Computed values

* B_C–H complex near the interface between SiO2 and the polar faces of 4H-SiC, in the 4H-SiC, 3.8 Å away from interface 1 with SiO2, Si face (0001): HISS (remark: one site in one model; shallow levels aren't counted; the passivant doesn't stay bonded at the defect) stable charge with the Fermi level at the VBM of 4H-SiC 0.00 e, stable charge with the Fermi level at the CBM of 4H-SiC -2 e
* lone Pt atom adsorbed on Ir(111) with both in-plane lattice constants expanded by 3%: RPBE (remark: not checked against measurements) hopping diffusion barrier in the easiest direction 0.282 eV
* zinc oxide, Zn-site Ir, M_tot = 0 μ_B at q = +3, M_tot = 1 μ_B at q = +2: r2SCAN + one-dimensional multiphonon theory with HSE06 coupling (remark: one charge would lose its carrier to a band; the repulsion is overstated; such values missed their lab check badly, and real capture can be far faster) direct multiphonon capture cross-section at 300 K (hole capture at charge +2) 2e-24 cm²
* reaction MoO2(acac)2* → MoO2(CH3C(O)CC(CH3)O)(acac)* + H* on Mo(110) precovered with 9.1 NH per nm², 1.75 nm² cell, acac: acetylacetonate: RPBE//rev-vdW-DF2 (remark: the layer has a lower arrangement that the search missed; the layer rearranges into a higher form than its reference, and a lower one may exist; any barrier to entering the layer is left out) energy of the transition state relative to the gas-phase reactant 0.13 eV
* an O vacancy with added F near the interface of amorphous Al2O3 on β-Ga2O3(-201), 0.7 Å into the amorphous Al2O3 from interface 2: HISS (remark: one site in one model; a lower structure may be missing; not checked against measurements) passivation reaction energy (negative if exothermic) exchanging atoms with F2 molecules (Fermi level at mid-gap of β-Ga2O3) -3.87 eV, passivation reaction energy (negative if exothermic) from HF, releasing 1/2 H2 (Fermi level at mid-gap of β-Ga2O3) -0.83 eV
* TS of the protolysis SiH2I2(g) + CH3CH(CH3)OH(g) → SiH2IOCH(CH3)2(g) + HI(g), singlet PES: ωB97X-D3(BJ) magnitude of the imaginary frequency 27 cm-1, total Hirshfeld charge on the first reactant's atoms -0.30 e
* the reaction Ta((CH3)3CN)(HN(CH3)2)N* → Ta((CH3)3CN)N* + HN(CH3)2* on N-terminated ε-TaN(10-11): RPBE//rev-vdW-DF2 (remark: this method puts whole depositions too far uphill) reaction energy (each species adsorbed separately) -0.02 eV
* hydroxylated h-La2O3(0001) with 10.0 OH/nm², reaction O-H* + Zr(NEtMe)4 → O-Zr(NEtMe)3* + HNEtMe (first ligand exchange), slab model with a 1.20 nm² lateral cell: transition-state theory on rev-vdW-DF2//r2SCAN+rVV10 (remark: r2SCAN+rVV10 missed its lab check on barriers; crowded by its periodic images) log10 of the rate constant of crossing the barrier in s⁻¹ (from the adsorbed state, 100 °C) 11.4, log10 of the rate constant of crossing the barrier in s⁻¹ (from the adsorbed state, 200 °C) 11.7, log10 of the rate constant of crossing the barrier in s⁻¹ (from the adsorbed state, 300 °C) 11.9, log10 of the rate constant of crossing the barrier in s⁻¹ (from the adsorbed state, 400 °C) 12.0
* the first intermediate in the aqueous cleavage of the Si-N bond of Si(NH2)2-NH in the ring Si(NH2)2NH(SiH2NH)3 (a cluster model of silicon nitride) by water (helped by H3PO4), 3 further explicit waters, etchant at 1 mol/L, associative path; at this point: adduct: ωB97M-V/SMD//B3LYP-D4 Si-N Wiberg bond order (bond to the leaving group) 0.64, intrinsic atomic orbital charge on the central Si 1.71 e, intrinsic atomic orbital charge on the leaving N -1.15 e, Si-O Wiberg bond order (new bond) 0.47
* a-In–Ga–Zn–O with cation ratio In:Ga:Zn = 2:1:1, O atom (neighbours Ga at 1.84 Å (which has 4 O), In at 2.15 Å (5 O), In at 2.16 Å (6 O); 3.11 Å from the defect) at an O vacancy with one H 2.1 Å away (charge -1; as H on metal; the missing O was bonded to 2 In and 1 Ga; the metals nearest to the vacant site are Ga at 1.5 Å, In at 1.7 Å, In at 2.3 Å, Ga at 3.8 Å and In at 3.9 Å): r²SCAN (remark: such values missed their lab check; a learned potential made the glass; metals trap two of the electrons, and in HSE06 such forms are almost never as stable as charge +1) quadrupole coupling C_Q of ¹⁷O -4.01 MHz, field-gradient asymmetry η 0.77
* Al3Ir (P63/mmc, No. 194), freestanding 0.39-nm-thick (0001)-oriented thin film, 3 atomic planes thick, aluminum outermost on each side, initially 1.32 Å from the aluminum–iridium plane beneath: r²SCAN (remark: magnetic here, unlike the bulk, perhaps spuriously; another spin state competes) largest atomic magnetic moment 0.08 μB, lowest atomic magnetic moment (negative if opposed to the largest) 0.00 μB, net sum of the atomic magnetic moments (per 4-atom cell) 0.23 μB
* a-SiO2 with 4.1 F atoms/nm², etch step (*O)SiF3 + HF(g) + HF(g) → *OH + HF(g) + SiF4(g) (HF breaking the last Si-O back bond, with a second HF as the proton's relay; once the site has reacted with 2 HF), initial d(Si-F) = 1.56, 1.57, 1.57 Å and d(Si-O) = 1.60 Å at the reacting Si, 1.60 Å bond broken, cell area 1.45 nm²: r2SCAN+rVV10 (remark: one edge is a state of the slab's back; one patch of a glass that a learned potential made; one site of one small amorphous model; the surface is metastable, as it has a lower form) calculated gap of the thin slab with its surface states (before the step) 6.56 eV, calculated gap of the thin slab with its surface states (at the transition state) 6.54 eV, calculated gap of the thin slab with its surface states (after the step, with any gaseous product gone) 6.50 eV
* aluminum nitride, Al-site Cr, charge +1, spin 1, about C3v symmetry, nucleus: Al with 4 N at 1.88 to 1.93 Å, 3.11 Å from the atom with the most spin, mean of 3 alike: r2SCAN on HSE06 geometries quadrupole coupling eQVzz/h of ²⁷Al 3.50 MHz, net spin on the atom (in its Voronoi cell) 0.006 electrons
* clean (111)-oriented Cu2O surface, surface Cu atom (bonded to O, and to S of the adsorbate; 0.6 Å below the adsorbate-free surface's top heavy atom) beside intact adsorbed EtSH, adsorbed at a surface density of 0.81 × 10¹⁴ per cm²: HSE06 ΔSCF on r2SCAN+rVV10 geometries (remark: its lab check passed, but had no case like this; another termination may be more stable; the surface is metastable, as it has a lower form; its calibration, in a metal, may not carry over; less sure for a transition metal in a compound) core-level Cu 2p3/2 binding energy (from the vacuum level of the adsorbate-free surface, calibrated to one measured line) 938.28 eV
* dissociation of adsorbed RuCl2(CO)3 into RuCl(CO)3* and Cl* on Al-terminated RuAl(100) bearing 5.6 CH3 per nm², slab area 1.07 × 10⁻¹⁴ cm² per cell: harmonic transition-state theory on rev-vdW-DF2 (remark: this method missed its lab check on clean surfaces' barriers; the layer rearranges into a higher form than its reference, and a lower one may exist; any barrier to entering the layer is left out; may be too fast, as any rise to the separated fragments isn't counted) log10 of the reaction probability per collision from the gas (300 °C, if the layer doesn't block it) 0.0
* Si–N bond scission by aqueous HF/H3PO4 in the SiN_x model cluster Si(NH2)3-NHSiH3, 3 additional explicit water molecules, 1 M preassociated etchant, alternative associative pathway, not the lowest path found: ωB97M-V/C-PCM//B3LYP-D4 (remark: this method missed its lab check; the vibrations don't confirm a saddle; ωB97M-V's Si-N barriers are far below those from measured etch rates) Gibbs energy barrier at 25 °C (largest rise from the reactants or any minimum reached first) 66.1 kJ/mol
* indium arsenide, In-site Cr, q = +1, 2 unpaired spins: r²SCAN (remark: the host's gap nearly or wholly closes in this functional) on-site force constant of Cr (in any direction) 9.6 eV/Å²
* amorphous indium-zinc oxide (2:1 In:Zn), O atom (bonded to 2 In and 2 Zn; 2.61 Å from the defect) at an O vacancy (charge +2; the missing O was bonded to 4 In; nearest metals In at 2.1 Å, In at 2.3 Å, In at 2.5 Å, In at 2.6 Å and In at 3.3 Å): r²SCAN (remark: such values missed their lab check; a learned potential made the glass) quadrupole coupling C_Q of ¹⁷O 3.78 MHz, field-gradient asymmetry η 0.48
* indium nitride, N-site As, 1e20 neutral defects per cm³ at 300 K, in the relaxation time approximation: r2SCAN + T-matrix and Boltzmann transport (remark: this method missed its lab check) phonon frequency (below which 50% of the heat is carried) 2.5 THz, phonon mean free path (below which 50% of the heat is carried) 190 nm
* isolated Pt adatom at the B-type step (triangular microfacet) on Hf(0001): r2SCAN+rVV10 (remark: the slab's magnetism may be an artefact) energy at the step's foot relative to the terrace -0.512 eV
* copper (Fm-3m, No. 225), germanium atoms randomly occupying copper lattice sites, defect-to-lattice-site ratio 2.9:100: GGA-PBEsol root-mean-square displacement of the atoms from their lattice sites 0.03 Å, largest principal strain against the perfect crystal at equal volume (in any cell, uncertain by up to 2 points) 0.4 %
* the gas-phase reaction CoCp2 + SiF(OSiH3)3 → CoCpF + Si(OSiH3)3(cyclo[CHCHCHCHCH]), second reactant: a molecular model of a fluoride; surface modeled: silica: r2SCAN-D4//ωB97X-D3(BJ) (remark: not checked against measurements) reaction enthalpy at 298 K 223.7 kJ/mol
* GaN:In (16.7 cat%), layered hexagonal structure with the layers fixed flat, lattice-matched in plane to wurtzite (0001), biaxially strained by +3%, one SQS supercell (Ga40In8N48): r²SCAN (remark: not checked against measurements) lattice constant a 3.341 Å, lattice constant c 4.899 Å
* bixbyite indium oxide (Ia-3, No. 206), In-site Ir, charge +2, spin 1, on the In site with 6 O at a mean 2.18 Å, about Ci symmetry, nucleus: O with 1 Ir at 2.01 Å and 3 In at 2.23 to 2.28 Å, 2.01 Å from the atom with the most spin, mean of 2 alike: r2SCAN on HSE06 geometries quadrupole coupling eQVzz/h of ¹⁷O -4.93 MHz, net spin on the atom (in its Voronoi cell) 0.041 electrons
* reaction HfH(cyclo[CCHCHCHCH])CpCl* → HfH(cyclo[CCHCHCHCH])Cl* + (Cp)* on Hf/N-terminated HfN(100): optB88-vdW//rev-vdW-DF2 (remark: this method puts whole depositions too far uphill) reaction energy (each species adsorbed separately) -0.06 eV
* amorphous indium-zinc oxide (1:3 In:Zn), In atom (bonded to 5 O; 2.40 Å from the defect) at an O vacancy (charge +2; the missing O was bonded to 3 In and 1 Zn; nearest metals In at 2.0 Å, Zn at 2.3 Å, In at 2.4 Å, In at 2.7 Å and In at 3.5 Å): HSE06 on r2SCAN geometries (remark: such values missed their lab check, which had only other elements; a learned potential made the glass; includes a lasting rearrangement of the glass) quadrupole coupling C_Q of ¹¹⁵In 274 MHz
* gas-phase dissociative ionization e⁻ + AlMe2(OPh) → AlMe2 + OPh⁺ + 2 e⁻: CCSD(T)//ωB97X-D3(BJ) (remark: not checked against measurements) thermochemical threshold energy at 0 K 13.01 eV
* dissociation of adsorbed Rh(CH2CHCH) into Rh* and CH2CHCH* on Rh(100): r2SCAN+rVV10//rev-vdW-DF2 (remark: the same calculation in rev-vdW-DF2 missed its lab check) activation barrier from the adsorbed reactant 0.27 eV
* (111) face of bare platinum, ordered monolayer of the phosphonic acid C12H27O3P (R-PO(OH)2 → RPO3* + H2, R = dodecyl), Γ = 3.75 molecules nm⁻², 1/cell: rev-vdW-DF2 number of gauche bonds in the tails 0 per cell, mean number of bonds to the surface 3 per molecule, mean bond length from the molecule's O to the surface's Pt 2.08 Å
* cubic Y2O3 (Ia-3), vacancy of Y, on the Y site with 6 O neighbours at a mean 2.28 Å, net spin 1 μB at charge -2 and 0 μB at charge -3: r²SCAN (remark: one charge is never the lowest (negative U); this method missed its lab check) transition level above valence band (-2/-3) 0.88 eV, transition level below conduction band (-2/-3) 3.79 eV
* vacancy on the Si site near the interface of SiO2 and relaxed Si0.25Ge0.75 (001), depth 2.4 Å in Si0.25Ge0.75 from interface 1, site bonded to 2 Ge and 2 Si, EF at VBM of Si0.25Ge0.75, relative to Si: HISS (remark: one site in one model; includes a wider rearrangement of the stack; not checked against measurements) formation energy (charge -1) 3.88 eV
* amorphous Ga-Zn oxide (Ga:Zn = 1:2), O atom (bonded to 4 Zn; 3.72 Å from the defect) at an O vacancy with one H 3.9 Å away (charge -1; as H on metal; the missing O was bonded to 1 Ga and 3 Zn; the metals nearest to the vacant site are Zn at 1.5 Å, Zn at 1.6 Å, Zn at 1.8 Å, Zn at 2.0 Å and Zn at 3.3 Å): HSE06 on r2SCAN geometries (remark: such values missed their lab check; a learned potential made the glass; metals trap two of the electrons, and in HSE06 such forms are almost never as stable as charge +1) quadrupole coupling C_Q of ¹⁷O -2.48 MHz